DFT results

Calculations on rock-salt strontium selenide [#225] with r2SCAN meta-GGA yield a shear modulus μ of 30 GPa and an E-modulus of 74 GPa. With HSE06 hybrid DFT, we obtain for Ca2MnRuO6 [#14] a theoretical E_gap of 0.00 eV.